{"compound": "uncovered Ru(0001) compared with a SiOCH surrogate, methylated amorphous SiO2 carrying 2.8 Si-bound CH3 and 1.4 OH per nm²", "system": "initial uptake of tricarbonyl(trimethylenemethane)ruthenium after the inhibitor pentanenitrile (100 Pa; a layer with a one-molecule gap in each cell wherever it stays), precursor at 10 Pa", "method": "transition-state theory on optB88-vdW//r2SCAN+rVV10 (no better than guessing on published processes)", "remark": "r2SCAN+rVV10 missed its lab check on sticking probabilities; first steps on ideal surfaces, not a film's selectivity; one patch of a glass that a learned potential made; the limits are for a further step that takes 1 s or no time; the slab may have a lower form; this approach missed its lab check on selectivity; uptake on Ru(0001) may be too high; uptake on SiOCH may be too low", "lower limit of log10 of the uptake rate on Ru(0001) over that on SiOCH (350 °C)": 7.0, "upper limit of log10 of the uptake rate on Ru(0001) over that on SiOCH (350 °C)": 10.5}